one F atom replacing one O atom in a-InGaZnO4 cooled at a rate of 270 K ps⁻¹, O site originally coordinated by two Zn at 1.87 and 1.98 Å and two In at 2.08 and 2.22 Å; DD-PBE0 (remark: a learned potential made the glass; not checked against measurements; one site in one model); ΔE_rxn of O vacancy filling (½F2 reference, charge 0 → +1, E_F = E_C, negative when favored) -4.52 eV; ΔE_rxn of O vacancy filling (½F2 reference, charge +2 → +1, E_F = E_C, negative when favored) -6.08 eV